First-principles data

formula, symmetry, case, theory, remark, result
In3Se2S, Cm, -, PBE+D3(BJ), -, calculated Eg (direct) 0.468 eV
TiSeS, P-3m1, "P_S defect, on 1 of 8 sublattice sites", DFT-LDA, -, "near-Fermi-level density of states (DOS, window half-width ≈ 0.4 eV) 0.296 states/eV per atom"
CaSO4(110) surface, F-43m, 12.0 Å thick, HSE06@PBE, -, calculated Eg (direct) 6.552 eV
Mo2SSe3, P2/m, "two-dimensional crystal, 2 layers thick", HSE06@PBE, -, calculated bandgap energy 1.7 eV
Li4SeS3, P3m1, -, GW (G₀W₀@PBE), -, calculated bandgap energy 2.0 eV
In2TeSe, R3m, -, HSE, -, calculated bandgap energy 0.6 eV
Bi2Ca, -, "slab model of the (001) surface, ~9 Å thick, outermost Ca replaced by Sr", GGA-PBEsol, doubtful, "near-Fermi-level density of states (DOS, window half-width ≈ 0.2 eV) 0.444 states/eV per atom"
Ga2TeSe, R3m, "two-dimensional crystal, 3 layers thick", revPBE+D3(BJ), doubtful, electron affinity 3.7 eV
PdSeS, P2_13, -, optB86b-vdW, doubtful: it includes the strain energy of another functional's geometry, enthalpy of mixing ΔH_mix from the Pa-3 end members PdSe2 and PdS2 18.01 meV/atom
In4S3Te3, Cm, "two-dimensional crystal, 2 layers thick", PET-OMat-S+D3(BJ) (machine-learned potential), -, cleaving energy 0.4 J/m2
ZrHf2C3(10-10) surface, P-3m1, 8.5 Å thick, GGA-PBEsol, -, WF 3.9 eV
CoPdO2 delafossite(11-20) surface, -, 4.2 Å thick, PET-OMat-S (machine-learned potential), -, surface energy per unit area 1.3 J/m2
FeB-type ZrSi(100) surface, -, 3.5 Å thick, GGA-PBE, -, "near-Fermi-level density of states (DOS, window half-width ≈ 0.2 eV) 0.882 states/eV per atom"
CuNaSe, P4/nmm, "neutral Vac_Se defect, 24-atom supercell, referenced to the pure elements", rSCAN, doubtful: it includes the strain energy of another functional's geometry, defect formation enthalpy ΔHf 2.8 eV
PtSeTe, P3m1, "(11-20) surface, 7.8 Å film", GGA-PBE, doubtful: it includes the strain energy of another functional's geometry, surface energy per unit area 0.8 J/m2
AlGa2As2Sb(010) surface, Imm2, 4.1 Å thick, GGA-PBEsol, -, mean nearest-neighbor separation 2.437 Å; extent of the slab's atomic coordinates along the surface normal 3.506 Å; minimum distance between any two atoms 2.391 Å